Calculations on hole carriers in tetragonal Zn2OS [I-42d] with HSE06 + spin-orbit coupling yield a thermoelectric power at 900 K and a carrier density of 1e+18 cm⁻³ of 784 uV/K, a thermoelectric power at 900 K and a carrier density of 1e+19 cm⁻³ of 586 uV/K, a thermoelectric power at 900 K and a carrier density of 1e+20 cm⁻³ of 391 uV/K and a thermoelectric power at 900 K and a carrier density of 1e+21 cm⁻³ of 215 uV/K.
With HSE06 + spin-orbit coupling, we obtain for hole carriers in tetragonal SrLa2Ta2N6 [I4/mmm] a thermoelectric power at 900 K and a carrier density of 1e+18 cm⁻³ of 142 uV/K, a thermoelectric power at 900 K and a carrier density of 1e+19 cm⁻³ of 437 uV/K, a thermoelectric power at 900 K and a carrier density of 1e+20 cm⁻³ of 262 uV/K and a thermoelectric power at 900 K and a carrier density of 1e+21 cm⁻³ of 95 uV/K.
With HSE06 + spin-orbit coupling, we obtain for conduction electrons in monoclinic Cu2CdGeTeSe3 [Cm] a thermoelectric power at 900 K and a carrier density of 1e+18 cm⁻³ of -391 uV/K, a thermoelectric power at 900 K and a carrier density of 1e+19 cm⁻³ of -240 uV/K and a thermoelectric power at 900 K and a carrier density of 1e+20 cm⁻³ of -127 uV/K.
Calculations on hole carriers in berndtite (SnS2) [P-3m1] with r2SCAN + spin-orbit coupling yield a thermoelectric power at 900 K and a carrier density of 1e+18 cm⁻³ of 843 uV/K, a thermoelectric power at 900 K and a carrier density of 1e+19 cm⁻³ of 645 uV/K, a thermoelectric power at 900 K and a carrier density of 1e+20 cm⁻³ of 448 uV/K and a thermoelectric power at 900 K and a carrier density of 1e+21 cm⁻³ of 258 uV/K.
Calculations on conduction electrons in triclinic LaB2O4Cl [P-1] with r2SCAN + spin-orbit coupling (remark: The electrons are so heavy that they may hop rather than move in bands, which the calculation assumes) yield a thermoelectric power at 900 K and a carrier density of 1e+18 cm⁻³ of -946 uV/K, a thermoelectric power at 900 K and a carrier density of 1e+19 cm⁻³ of -748 uV/K, a thermoelectric power at 900 K and a carrier density of 1e+20 cm⁻³ of -549 uV/K and a thermoelectric power at 900 K and a carrier density of 1e+21 cm⁻³ of -351 uV/K.
Calculations on electrons in Ba3Sc2O6 [I4/mmm] with HSE06 + spin-orbit coupling yield a thermoelectric power at 900 K and a carrier density of 1e+18 cm⁻³ of -634 uV/K, a thermoelectric power at 900 K and a carrier density of 1e+19 cm⁻³ of -435 uV/K, a thermoelectric power at 900 K and a carrier density of 1e+20 cm⁻³ of -237 uV/K and a thermoelectric power at 900 K and a carrier density of 1e+21 cm⁻³ of -59 uV/K.
With r2SCAN + spin-orbit coupling, we obtain for hole carriers in rhombohedral ordered Ba0.5Sr0.5SeO4 [R-3] (remark: The holes are so heavy that they may hop rather than move in bands, which the calculation assumes) a thermoelectric power at 900 K and a carrier density of 1e+18 cm⁻³ of 883 uV/K, a thermoelectric power at 900 K and a carrier density of 1e+19 cm⁻³ of 685 uV/K, a thermoelectric power at 900 K and a carrier density of 1e+20 cm⁻³ of 486 uV/K and a thermoelectric power at 900 K and a carrier density of 1e+21 cm⁻³ of 289 uV/K.
Calculations on hole carriers in tetragonal NaAlH4 with r2SCAN + spin-orbit coupling yield a thermoelectric power at 900 K and a carrier density of 1e+18 cm⁻³ of 856 uV/K, a thermoelectric power at 900 K and a carrier density of 1e+19 cm⁻³ of 658 uV/K, a thermoelectric power at 900 K and a carrier density of 1e+20 cm⁻³ of 459 uV/K and a thermoelectric power at 900 K and a carrier density of 1e+21 cm⁻³ of 261 uV/K.
Calculations on hole carriers in orthorhombic Cs2HgSe2 [Pbam] with HSE06 + spin-orbit coupling yield a thermoelectric power at 900 K and a carrier density of 1e+18 cm⁻³ of 786 uV/K, a thermoelectric power at 900 K and a carrier density of 1e+19 cm⁻³ of 588 uV/K, a thermoelectric power at 900 K and a carrier density of 1e+20 cm⁻³ of 390 uV/K and a thermoelectric power at 900 K and a carrier density of 1e+21 cm⁻³ of 196 uV/K.
With HSE06, we obtain for hole carriers in orthorhombic Pr2NCl3 [Ibam] a thermoelectric power at 900 K and a carrier density of 1e+18 cm⁻³ of 811 uV/K, a thermoelectric power at 900 K and a carrier density of 1e+19 cm⁻³ of 613 uV/K, a thermoelectric power at 900 K and a carrier density of 1e+20 cm⁻³ of 414 uV/K and a thermoelectric power at 900 K and a carrier density of 1e+21 cm⁻³ of 215 uV/K.
Calculations on hole carriers in elpasolite Cs2NaInF6 with r2SCAN + spin-orbit coupling (remark: The holes are so heavy that they may hop rather than move in bands, which the calculation assumes) yield a thermoelectric power at 900 K and a carrier density of 1e+18 cm⁻³ of 967 uV/K, a thermoelectric power at 900 K and a carrier density of 1e+19 cm⁻³ of 769 uV/K, a thermoelectric power at 900 K and a carrier density of 1e+20 cm⁻³ of 570 uV/K and a thermoelectric power at 900 K and a carrier density of 1e+21 cm⁻³ of 373 uV/K.
With HSE06 + spin-orbit coupling, we obtain for conduction electrons in cubic CuSbF6 [Fm-3m] a thermoelectric power at 900 K and a carrier density of 1e+18 cm⁻³ of -171 uV/K, a thermoelectric power at 900 K and a carrier density of 1e+19 cm⁻³ of -183 uV/K and a thermoelectric power at 900 K and a carrier density of 1e+20 cm⁻³ of -165 uV/K.
Calculations on conduction electrons in triclinic NbSbF10 [P-1] with r2SCAN + spin-orbit coupling (remark: The electrons are so heavy that they may hop rather than move in bands, which the calculation assumes) yield a thermoelectric power at 900 K and a carrier density of 1e+18 cm⁻³ of -801 uV/K, a thermoelectric power at 900 K and a carrier density of 1e+19 cm⁻³ of -602 uV/K, a thermoelectric power at 900 K and a carrier density of 1e+20 cm⁻³ of -403 uV/K and a thermoelectric power at 900 K and a carrier density of 1e+21 cm⁻³ of -198 uV/K.
With HSE06 + spin-orbit coupling, we obtain for electrons in Pb2PdCl6 [P21/c] (remark: The electrons are so heavy that they may hop rather than move in bands, which the calculation assumes) a thermoelectric power at 900 K and a carrier density of 1e+18 cm⁻³ of -773 uV/K, a thermoelectric power at 900 K and a carrier density of 1e+19 cm⁻³ of -575 uV/K, a thermoelectric power at 900 K and a carrier density of 1e+20 cm⁻³ of -376 uV/K and a thermoelectric power at 900 K and a carrier density of 1e+21 cm⁻³ of -169 uV/K.
Calculations on holes in Ba3SrMo4O16 [P1] with r2SCAN + spin-orbit coupling (remark: The holes are so heavy that they may hop rather than move in bands, which the calculation assumes) yield a thermoelectric power at 900 K and a carrier density of 1e+18 cm⁻³ of 849 uV/K, a thermoelectric power at 900 K and a carrier density of 1e+19 cm⁻³ of 651 uV/K, a thermoelectric power at 900 K and a carrier density of 1e+20 cm⁻³ of 452 uV/K and a thermoelectric power at 900 K and a carrier density of 1e+21 cm⁻³ of 254 uV/K.
Calculations on hole carriers in monoclinic KBiP2S6 [P2_1] with r2SCAN + spin-orbit coupling yield a thermoelectric power at 900 K and a carrier density of 1e+18 cm⁻³ of 760 uV/K, a thermoelectric power at 900 K and a carrier density of 1e+19 cm⁻³ of 562 uV/K, a thermoelectric power at 900 K and a carrier density of 1e+20 cm⁻³ of 364 uV/K and a thermoelectric power at 900 K and a carrier density of 1e+21 cm⁻³ of 176 uV/K.
Calculations on hole carriers in orthorhombic KTaB2O6 [Pmn2_1] with r2SCAN + spin-orbit coupling yield a thermoelectric power at 900 K and a carrier density of 1e+18 cm⁻³ of 801 uV/K, a thermoelectric power at 900 K and a carrier density of 1e+19 cm⁻³ of 603 uV/K, a thermoelectric power at 900 K and a carrier density of 1e+20 cm⁻³ of 404 uV/K and a thermoelectric power at 900 K and a carrier density of 1e+21 cm⁻³ of 205 uV/K.
With r2SCAN + spin-orbit coupling, we obtain for hole carriers in hexagonal CaSO4 [P6_422] a thermoelectric power at 900 K and a carrier density of 1e+18 cm⁻³ of 810 uV/K, a thermoelectric power at 900 K and a carrier density of 1e+19 cm⁻³ of 612 uV/K, a thermoelectric power at 900 K and a carrier density of 1e+20 cm⁻³ of 414 uV/K and a thermoelectric power at 900 K and a carrier density of 1e+21 cm⁻³ of 219 uV/K.
With r2SCAN + spin-orbit coupling, we obtain for electrons in ScAl2F9 [P-3m1] (remark: The electrons are so heavy that they may hop rather than move in bands, which the calculation assumes) a thermoelectric power at 900 K and a carrier density of 1e+18 cm⁻³ of -909 uV/K, a thermoelectric power at 900 K and a carrier density of 1e+19 cm⁻³ of -710 uV/K, a thermoelectric power at 900 K and a carrier density of 1e+20 cm⁻³ of -512 uV/K and a thermoelectric power at 900 K and a carrier density of 1e+21 cm⁻³ of -312 uV/K.
Calculations on hole carriers in CaIrO3-type MgGeO3 with r2SCAN + spin-orbit coupling yield a thermoelectric power at 900 K and a carrier density of 1e+18 cm⁻³ of 880 uV/K, a thermoelectric power at 900 K and a carrier density of 1e+19 cm⁻³ of 682 uV/K, a thermoelectric power at 900 K and a carrier density of 1e+20 cm⁻³ of 484 uV/K and a thermoelectric power at 900 K and a carrier density of 1e+21 cm⁻³ of 289 uV/K.
With r2SCAN + spin-orbit coupling, we obtain for hole carriers in orthorhombic CaLaCuSe2S [Cmcm] a thermoelectric power at 900 K and a carrier density of 1e+18 cm⁻³ of 767 uV/K, a thermoelectric power at 900 K and a carrier density of 1e+19 cm⁻³ of 574 uV/K, a thermoelectric power at 900 K and a carrier density of 1e+20 cm⁻³ of 378 uV/K and a thermoelectric power at 900 K and a carrier density of 1e+21 cm⁻³ of 192 uV/K.
With HSE06, we obtain for conduction electrons in elpasolite Rb2KHoF6 [Fm-3m] a thermoelectric power at 900 K and a carrier density of 1e+18 cm⁻³ of -554 uV/K, a thermoelectric power at 900 K and a carrier density of 1e+19 cm⁻³ of -357 uV/K and a thermoelectric power at 900 K and a carrier density of 1e+20 cm⁻³ of -172 uV/K.
With r2SCAN + spin-orbit coupling, we obtain for conduction electrons in monoclinic Ho2Mo2C3 [C2/m] (remark: The undoped crystal's own electrons and holes change the coefficient by 10 μV/K or more up to 10²¹ per cm³ at 300 K, up to 10²¹ at 600 K and up to 10²¹ at 900 K, and the second set's often at heavier doping and lower temperature too. Those values hang on the overlap, and on giving electrons and holes the same relaxation time. r2SCAN can close a real gap) a thermoelectric power at 900 K and a carrier density of 1e+18 cm⁻³ of -15 uV/K, a thermoelectric power at 900 K and a carrier density of 1e+19 cm⁻³ of -15 uV/K, a thermoelectric power at 900 K and a carrier density of 1e+20 cm⁻³ of -16 uV/K and a thermoelectric power at 900 K and a carrier density of 1e+21 cm⁻³ of -18 uV/K.
Calculations on conduction electrons in rhombohedral Ba4PdO6 [R-3c] with HSE06 + spin-orbit coupling yield a thermoelectric power at 900 K and a carrier density of 1e+18 cm⁻³ of -812 uV/K, a thermoelectric power at 900 K and a carrier density of 1e+19 cm⁻³ of -614 uV/K, a thermoelectric power at 900 K and a carrier density of 1e+20 cm⁻³ of -415 uV/K and a thermoelectric power at 900 K and a carrier density of 1e+21 cm⁻³ of -213 uV/K.